crystal  case  theory  remark  net spin magnetization summed over all Au sites [electrons]  net spin magnetization summed over all Cr sites [electrons]  net spin magnetization summed over all Si sites [electrons]
diamond cubic Si  Au at a substitutional site complexed with Cr in an interstitial position, q = +1, S = 1, approx. C3v  PBEsol on HSE06 geometries  may be spin-contaminated  -0.15  2.53  -0.38